DFT results

1T-chromium ditelluride; r²SCAN+U+rVV10; formation energy -0.25 eV per atom
Bi2Ga4S9 [P21/m]; HSE06+D3; formation energy -0.63 eV per atom
Sc5O6 [C2/m]; r²SCAN; formation energy -3.42 eV per atom
Ti2ZnN [Cmcm]; r²SCAN; formation energy -1.18 eV per atom
Zn4Cr3P8O28Te [P1]; r²SCAN+U; formation energy -2.20 eV per atom
BaSr3Ca4Co4(PO4)8 [P1]; r²SCAN+U; formation energy -2.83 eV per atom
PbBiVO5 [P-1]; r²SCAN; formation energy -1.95 eV per atom
omeiite (OsAs2) [Pnnm]; r²SCAN+rVV10; formation energy -0.30 eV per atom
Sn15CH64 [P1]; rev-vdW-DF2; formation energy 0.24 eV per atom
BeCdGe2Sb4 [I-4]; r²SCAN; formation energy 0.02 eV per atom
Hf35Al14C21Br [R3], no spin; r²SCAN; formation energy -0.82 eV per atom
Ta2Cu [I4/mmm]; r²SCAN; formation energy 0.17 eV per atom